Calculated properties

near-interface N dangling bond with two Si back bonds for Si3N4 on polar-oriented Al0.25Ga0.75N, 4.8 Å into the amorphous Si3N4 from interface 2, the N face, (000-1), of Al0.25Ga0.75N against Si3N4, total charge 0, reaction: N-H + H′2 → N-H′ + HH′ by RPBE + transition-state theory with a kT/h prefactor (remark: one path at one site in one model; more than one step, with one saddle converged; HSE06 and r2SCAN have different tops; not checked against measurements) → log10 of the ZPE-corrected forward rate constant in s⁻¹ at 125 °C -6.0, log10 of the ZPE-corrected forward rate constant in s⁻¹ at 400 °C 1.9, log10 of the backward rate constant in s⁻¹, including ZPE correction, at 125 °C -6.0, log10 of the backward rate constant in s⁻¹, including ZPE correction, at 400 °C 1.9
α-cristobalite SiO2(101) at a hydroxyl coverage of 4.9 nm⁻² (one OH per silanol Si), reaction O-SiMe2Cl* + H2O → O-SiMe2(OH)* + HCl (co-reactant's ligand exchange; following O-H* + SiMe2Cl2 → O-SiMe2Cl* + HCl; the grafted Si is bonded to one O of the surface), 1.63 nm² surface cell by r²SCAN+rVV10 (remark: this method missed its lab check on barriers; a higher saddle may lie on the way) → E_a (from the adsorbed state) 1.01 eV, TS energy relative to isolated reactants 0.26 eV, reverse activation barrier E_a,r with respect to the adsorbed products 0.95 eV
Sc-doped tetragonal (P42/nmc) HfO2 with Sc on 6.25% of cation sites and compensating vacancies on 1.56% of O sites, polar-phase (111) in-plane lattice, ε_∥ = -1%, this phase in its lowest-energy epitaxial orientation, single quasirandom Hf30Sc2O63 supercell by PBEsol (remark: the same calculation in r2SCAN+rVV10 missed its lab check; the tetragonal cell is distorted, and is tetragonal only on average) → energy relative to the polar orthorhombic Pca2_1 film 37.1 meV per formula unit
polar orthorhombic (Pca21) ZrO2, (011) film at -2% biaxial strain, uniform polarization reversal through the tetragonal structure by r²SCAN (remark: not checked against measurements) → ferroelectric switching energy barrier 35.3 meV per formula unit, half the switched polarization along c 56.3 μC/cm²
CH3OH* on CH3-precovered Ru(0001), 5.9 CH3 nm⁻², 1.02 nm² surface supercell by RPBE//rev-vdW-DF2 (remark: the same calculation in rev-vdW-DF2 missed its lab check on clean surfaces) → adsorption energy E_ads (negative = bound) 0.23 eV, ΔΔE_ads vs. clean surface (positive = weaker binding) 0.36 eV
H on PtSi(011) (b < a < c), Si-terminated and precovered with 6.3 Cl adatoms/nm², 1.58 nm² surface supercell by r²SCAN+rVV10//rev-vdW-DF2 (remark: the same calculation in rev-vdW-DF2 missed its lab check on clean surfaces; the surface itself rearranges) → formation energy relative to H2(g) -0.10 eV, ΔΔE_ads vs. clean surface (positive = weaker binding) 0.72 eV
otherwise uncovered (10-10) surface of InN, reaction CH3* + H* → CH2* + H2(g) (elimination from an adsorbed fragment; the group's H leaves with the other site's H, and its C atom bonds to that site) at two bonded surface atoms (In-CH3 and N-H), surface cell area 1.61 nm² by RPBE//r²SCAN+rVV10 (remark: not checked against measurements; other bonds change too) → reaction energy to the separated products 1.73 eV, reaction energy to the adsorbed products, before desorption 1.78 eV, product desorption energy -0.05 eV
ZrH2F2 + AlH3 → ZrH3F + AlH2F (gas-phase ligand exchange) by ωB97X-D3(BJ) → 298 K reaction entropy at 1 bar 7.4 J/(mol K), ΔZPE of reaction 0.5 kJ/mol
monoclinic HfO2, complex formed by the O vacancy and an interstitial H atom, O sublattice position coordinated by 3 Hf atoms, mean separation 2.08 Å, total spin magnetization 1 μB (charge state +2), 0 μB (charge state +1), metastable state of the +2 defect by DD-r²SCAN (remark: one charge is never the lowest (negative U); the pair isn't bound at some charges; such values missed their lab check) → vertical luminescence energy for conduction-band electron capture, initial defect charge +2 4.71 eV
tetragonal (P42/nmc) Hf0.5Zr0.5O2 with La on 3.12% of the cation sites and P on 3.12% of the cation sites, stress-free, one quasi-random Hf15Zr15LaPO64 cell by HSE06 (remark: not checked against measurements; the tetragonal cell is distorted, and is tetragonal only on average) → calculated bandgap energy (counting any defect levels) 5.86 eV
ZB GaAs, complex formed by Sn substituting for Ga and the As vacancy, charge +1, spin 1/2, about Cs symmetry, nucleus: As with 4 Ga at 2.44 to 2.48 Å, 2.48 Å from the atom with the most spin, mean of 2 alike by r²SCAN on HSE06 geometries (remark: this charge is never the stable one; the isotropic part lacks core polarization; in a test radical the isotropic part was over 25% off the all-electron value) → ⁷⁵As isotropic hyperfine coupling constant a_iso 121 MHz, ⁷⁵As anisotropic HFCC (A∥ − A_iso)/2 17.2 MHz
the reaction CH3OH* → CH3* + OH* on Mo(110) precovered with 6.2 I per nm², 1.12 nm² cell by RPBE//rev-vdW-DF2 (remark: only an estimate, as no saddle converged; the reactant is unbound in this method, so this means little) → E_TS − E_IS, with the adsorbed reactant as initial state 1.08 eV
isolated slab of 6 cation layers cleaved from bulk brookite TiO2 parallel to (001), indices referred to a 9.2 × 5.4 × 5.1 Å cell, 1 × (2 N substituting for 3 O) per 50 Å² surface cell on each side by r²SCAN+rVV10 (remark: not checked against measurements) → mean cation–anion bond length in cation layer 1 (numbered from the surface, average of the two faces) 1.875 Å, mean cation–anion bond length in cation layer 2 (numbered from the surface, average of the two faces) 1.950 Å, mean cation–anion bond length in cation layer 3 (numbered from the surface, average of the two faces) 1.942 Å
quartz-type GeO2, Be substituting for Ge by DD-RSH-CAM → closest beryllium–oxygen distance, charge state 0 1.51 Å, off-center displacement of Be (charge state 0) 0.19 Å, closest beryllium–oxygen distance, charge state -1 1.53 Å, off-center displacement of Be (charge state -1) 0.40 Å, closest beryllium–oxygen distance, charge state -2 1.60 Å, off-center displacement of Be (charge state -2) 0.03 Å
gas-phase reaction In(CF3)Cl2 → InCl2 + CF3 by a collision-limit estimate on CCSD(T)//PBE0-D3(BJ) (remark: not checked against measurements) → log10 k_∞ (s⁻¹), upper bound, 200 °C -6.4, log10 k_∞ (s⁻¹), upper bound, 300 °C -2.0, log10 k_∞ (s⁻¹), upper bound, 400 °C 1.0
HfZrO4 (space group Pc), La on Hf's site next to interstitial H, polar orthorhombic phase, Hf and Zr in alternate (001) planes, charge -1, spin 1/2, about C1 symmetry, nucleus: Hf with 7 O at 2.07 to 2.20 Å, 3.39 Å from the atom with the most spin by PBEsol on HSE06 geometries (remark: this charge is never the stable one) → atomic spin population (Voronoi partitioning) 0.051 electrons